Within WC, CdNi5 (P-62m, hexagonal) is found to have a magnetic moment per atom of 0.36 μ_B/atom.
Within DSH, CsY2TlSe4 (P-6m2) is found to have a calculated band-gap energy of 2.69 eV.